compound  space group  case  method  remark  result
Be3TeSe2  Cc, no. 9  -  HSE06  -  calculated direct band gap 3.20 eV
Mg13Cd4Al12  I-43m  (110) surface  r2SCAN  -  work function φ 3.84 eV
Ag8CrV7F48  C2/m, no. 12  -  r2SCAN  the magnetic order is undecided  maximum local moment m_max 1.40 μ_B; saturation magnetization 0.01 T; E(lowest non-FM order) − E(FM) 0.0 meV per magnetic atom
(11-20)-oriented La2BeGeO6 surface  R-3, no. 148  -  r2SCAN  -  γ_surf 1.12 J/m²
Na3Sc2V3O12  Ia-3d, no. 230  -  r²SCAN+U  -  compression modulus 81 GPa
NaSr13Ca27AlP28  P3, no. 143  no spin  LAK  -  mean atomic volume 28.6 A^3/atom
CsCuHfSe3  Cmcm, no. 63  -  r²SCAN+rVV10  -  mass per unit volume 6.51 g cm⁻³; formation energy with respect to competing phases -28 meV atom⁻¹; cohesive energy (E_coh) 4.60 eV per atom
Y2W3O12  C2/c  -  HSE06  -  mean atomic volume 13.6 A^3/atom
(112)-oriented ScPa3N4 surface  P4/nmm, no. 129  -  r2SCAN  -  work function φ 2.46 eV
Bi2CoO4  P-421c, no. 114  -  r²SCAN+U  -  mean atomic volume 15.6 A^3/atom
Zr2As  P4/nmm, no. 129  -  r²SCAN+rVV10  -  mass per unit volume 7.25 g cm⁻³; cohesive energy (E_coh) 6.02 eV per atom; electronic DOS g(EF) 0.469 per eV per atom
Ti22Ta2O49  Pm, no. 6  -  r²SCAN+U  -  mean atomic volume 11.4 A^3/atom
(010)-oriented CrTa5S4 surface  Aem2, no. 39  -  r2SCAN  -  work function φ 4.95 eV
RbMoReO7  Cmc21  -  r²SCAN+U+rVV10  -  mean atomic volume 14.8 A^3/atom
Ba3HfO4(O2)  P2/m  -  r2SCAN  -  calculated direct band gap 2.74 eV
B14C12N13  P-3  neutral N vacancy, N-rich  r2SCAN  -  formation energy E_f 5.93 eV